HSE06 hybrid DFT gives a substitutional gallium impurity at the germanium site in orthorhombic GeSe2 (Fdd2) (on the 8a site, fractional coordinates 0, 0, 0) (remark: further charges may be stable) an acceptor ionization energy (0/−1) of 0.56 eV and a (0/−1) charge transition level below the CBM of 1.93 eV.

HSE06 hybrid DFT gives a substitutional germanium impurity at the aluminum site neighboring an oxygen self-interstitial in sapphire (Al2O3) a complex binding energy (positive = bound) for EF = Ev + Eg/2 of 0.50 eV and a complex binding energy (positive = bound) for neutral defects of 1.69 eV.

r²SCAN+rVV10 gives trigonal HfP2O6F2 (P-3m1) an exfoliation energy per unit area of 17.4 meV Å⁻², an exfoliation energy of 41 meV/atom, a monolayer E_vac − E_VBM of 8.30 eV and an electron affinity of the monolayer of 2.72 eV.

HSE06 hybrid DFT predicts that a missing oxygen atom neighboring an interstitial hydrogen atom in wurtzite ZnO (P63mc) has a net spin moment at charge +3 of 0 Bohr magnetons.

r2SCAN meta-GGA predicts that cubic YbTl(1 1 0) (Pm-3m) (top layer YbTl, then YbTl) has an out-of-plane displacement of outer ytterbium atoms (positive away from the slab centre) of 0.01 Å and an out-of-plane displacement of outer thallium atoms (positive away from the slab centre) of 0.05 Å.

r²SCAN+rVV10 predicts that trigonal Nb3Cl8(0001) (P-3m1) (top layer 3 Cl, then Cl) has a cleavage energy Ecl of 16.5 meV Å⁻² and a scalar surface stress ½ Tr f (positive if tensile) of 0.0 N/m.

r2SCAN meta-GGA gives the (001) surface of yavapaiite-type BaGe(PO4)2 (C2/m) (ending in half a plane of Ba over O, from the bulk band edges) an electron affinity (EA) of -1.20 eV.

PBE0 predicts that a substitutional aluminum impurity at the zirconium site neighboring a substitutional titanium impurity at the hafnium site in monoclinic HfZrO4 (Pc) (ordered alloy) (remark: the host may rearrange around Al_Zr–Ti_Hf(+2); the host may rearrange around Al_Zr(+1)) has a complex binding energy (positive = bound) for (Al_{Zr}–Ti_{Hf})^{+2} from Al_{Zr}^{+1} + Ti_{Hf}^{+1} of 0.14 eV.

HSE06 hybrid DFT predicts that a gallium antisite on the zinc site neighboring a substitutional nitrogen impurity at the oxygen site in monoclinic InGaZnO4 (P2/m) (ordered alloy) (remark: Ga_Zn–N_O(+4) may not be converged) has a metastable (+4/+3) charge transition level above the VBM of 0.77 eV and a metastable (+4/+3) charge transition level below the CBM of 2.21 eV.

r²SCAN with HSE06 band edges predicts that a tin antisite on the magnesium site in chalcopyrite MgSnP2 (growth conditions most conducive to defect formation) has a charge-state +2 formation energy (EF at the VB maximum) of -1.38 eV, a charge-state 0 formation energy (EF at the VB maximum) of 1.67 eV, a charge-state -1 formation energy (EF at the VB maximum) of 4.01 eV, a charge-state -2 formation energy (EF at the VB maximum) of 5.98 eV and a charge-state -3 formation energy (EF at the VB maximum) of 8.70 eV.

HSE06 hybrid DFT predicts that a substitutional silicon impurity at the titanium site in baddeleyite-type TiO2 (P21/c) has a (+2/+1) charge transition level above the VBM of 0.39 eV, a (+2/+1) charge transition level below the CBM of 3.45 eV, a (+1/0) charge transition level above the VBM of 0.72 eV and a donor ionization energy (+1/0) of 3.11 eV.

r²SCAN with HSE06 band edges predicts that an interstitial hydrogen atom in orthorhombic Ga2Al2As2O9 (Pbam) (growth conditions most conducive to defect formation) has a charge-state +1 formation energy (EF at the VB maximum) of -1.76 eV and a charge-state -1 formation energy (EF at the VB maximum) of 5.35 eV.

r²SCAN with HSE06 band edges gives Hf vacancy in CeHf3O8 (P-1) (site 2i at 0.23 0.71 0.99) (remark: further charges may be stable) a number of singly occupied orbitals in the +2 charge state of 0.00, a number of singly occupied orbitals in the +1 charge state of 1, a number of singly occupied orbitals in the 0 charge state of 0.00, a number of singly occupied orbitals in the -1 charge state of 1 and a number of singly occupied orbitals in the -4 charge state of 0.00.

r²SCAN+rVV10 with HSE06 band edges gives a bismuth antisite on the nitrogen site in tetragonal SrCa2BiN (P4/mmm) a (+1/0) charge transition level above the VBM of 0.17 eV and a donor ionization energy (+1/0) of 0.66 eV.

HSE06 hybrid DFT gives monoclinic BeSnAsP(0 0 1) (Cc) (top layer a half layer of AsP, then BeSn, from the bulk band edges) a valence band maximum below the vacuum level of 5.50 eV.

r²SCAN with HSE06 band edges gives O vacancy in Mg2CdZnO4 (I-42m) (remark: further charges may be stable) a number of singly occupied orbitals in the +2 charge state of 0.00, a number of singly occupied orbitals in the +1 charge state of 1 and a number of singly occupied orbitals in the 0 charge state of 0.00.

r²SCAN with HSE06 band edges gives a substitutional silicon impurity at the arsenic site in α-GaAsO4 (remark: further charges may be stable) a zero-phonon line for electron capture in charge state 0 of 2.88 eV, a dFC (electron capture, initial charge state 0) of 1.10 eV, an average vibrational quantum for electron capture by a centre of charge 0 of 71 meV, a lower bound on the HR factor for electron capture at charge 0 of 15.4, a classical barrier for nonradiative electron capture in the 0 charge state of 0.72 eV and a peak emission energy Eem for electron capture at charge 0 (if radiative) of 1.78 eV.

r²SCAN+rVV10 predicts that triclinic Sr(H2SO4)(HSO4)2 (P-1) has a ΔEf of -1.61 eV/atom.

r2SCAN meta-GGA gives a neutral missing nitrogen atom in orthorhombic MgSiN2 (4a position, fractional coordinates 0.05, 0.6, 0.36, nitrogen-rich environment) an E_form of 5.76 eV.

r2SCAN meta-GGA predicts that rock salt HoSe(1 1 0) (Fm-3m) (top layer a half layer of HoSe, then HoSe) has an E_surf of 0.84 J/m².

DD-RSH-CAM predicts that a substitutional antimony impurity at the selenium site in monoclinic AsSe2 (C2) (on the 4c site with fractional coordinates (0.03, 0.28, 0.93)) has a (+1/0) charge transition level above the VBM of 0.61 eV, a donor ionization energy (+1/0) of 1.22 eV, an acceptor ionization energy (0/−1) of 0.81 eV and a (0/−1) charge transition level below the CBM of 1.01 eV.

r2SCAN meta-GGA predicts that cubic MnAl12(3 1 0) (Im-3) (top layer Al, then 2 Al) has an on-site magnetic moment μ of the outermost Mn atoms of 3.11 Bohr magnetons.

r2SCAN meta-GGA gives a random substitutional alloy of CuSc0.1Al0.9O2 (P63/mmc) a mean nearest-neighbour Al–O distance of 1.91 Å and a mean nearest-neighbour Sc–O distance of 2.06 Å.

r²SCAN+rVV10 with HSE06 band edges gives a substitutional vanadium impurity at the gallium site in rhombohedral GaAlSb2 (R3m) a number of singly occupied orbitals in the 0 charge state of 2 and a number of singly occupied orbitals in the -1 charge state of 3.